HAsO3 [No. 14] / HSE06+D3 / aa component of the lattice thermal conductivity tensor at 300 K (phonon Boltzmann equation, DFT-HSE06): 3.32 W/(m K) / lattice thermal conductivity along the b axis at 300 K from the Boltzmann transport equation with HSE06: 2.59 W/(m K) / HSE06 κph(300 K) along the crystallographic c axis from the Peierls–Boltzmann equation: 15.92 W/(m K) / four-phonon scattering fraction for heat-carrying phonons at 300 K (BTE, HSE06): 26.0 % / κL along the highest-κL direction (BTE, HSE06, 300 K): 15.93 W/(m K) / thermal-conductivity-weighted median phonon mean free path at 300 K from HSE06 BTE calculations: 31.2 nm
Ni4AlSi3 [R3] / DFT (PBEsol) / magnetic moment per atom: 0.00 μB/atom
Sr7Au5 [C2/m] / r2SCAN meta-GGA / shear modulus: 12 GPa / Young's modulus of elasticity: 33 GPa
KNa2 [P63/mmc], (10-10) surface / r2SCAN meta-GGA / workfunction: 2.39 eV